Calculated properties

According to HISS, a regular Si-Si bond near the interface of SiO2 on Si(001) (model 3) (1.6 Å into the Si from interface 1, total charge +1, reaction: Si-H-Si → Si-Si + H on a nearby anion) (remark: one path at one site in one model; not checked against measurements) has a barrier for the forward reaction of 1.72 eV.